Simulation summary

Formula & Symmetry & Case & Method & Remark & Result \\
\hline
Ti6CO2 & Pnnm & - & MACE-MPA-0 (machine-learned potential) & without LO-TO splitting & highest zone-center phonon 555 cm-1 \\
MnCo4(110) & I4/m & 3.9 Å film & r²SCAN+SOC & doubtful & work function 4.70 eV \\
Sr2UNiO6 & Fm-3m & - & DFT-HSE06 & doubtful & highest zone-centre vibration of the computed cell 816.6 cm⁻¹; Poisson's ratio (Hill average) 0.317; longitudinal speed of sound in a polycrystal 5.463 km/s; transverse speed of sound in a polycrystal 2.829 km/s; elastic Debye temperature 394.4 K \\
Hf6GaBi2 & P-62m & neutral O(i), 27-atom cell & vdW-DF3-opt2 & - & density of states within about 0.4 eV of the Fermi level 0.448 states/eV per atom \\
V4AlC2P(11-20) & P-6m2 & 4.4 Å film & DFT-HSE06 & - & density of states within about 0.2 eV of the Fermi level 0.336 states/eV per atom \\
SbSe2 & R-3m & sheet, 1 layer & r²SCAN-L & - & density of states within about 0.2 eV of the Fermi level 0.683 states/eV per atom \\
AgGaTe2 & R3m & neutral Te vacancy (next to 1 Ag and 3 Ga), 28-atom cell & DFT-HSE06 & - & density of states within about 0.4 eV of the Fermi level 0.371 states/eV per atom \\
B1 InP & - & Hf(In), 6.25% Hf & DFT-HSE06 & - & density of states within about 0.4 eV of the Fermi level 0.317 states/eV per atom \\
Sc4AsS3(100) & I4/mmm & 5.2 Å film & DFT-r2SCAN & doubtful & density of states within about 0.2 eV of the Fermi level 0.509 states/eV per atom \\
Ta4Nb4HfTiC10 & P2/m & - & DFT (LDA) & doubtful: it includes the strain energy of another functional's geometry & energy of mixing from Ta2Nb2TiC5 and Ta2Nb2HfC5 in the R-3m structure 3.866 meV/atom \\
MgZnSe2 & P3m1 & neutral V(Zn) (site 3 of 3), 36-atom cell & DFT-r2SCAN & - & mean outward shift of the defect site's first shell of neighbours 0.043 Å; largest shift of a host atom 0.232 Å \\
Pb2FeTaO6 & I4/m & - & DFT-HSE06 & not the ground state; doubtful & electron effective mass 0.88 m_e \\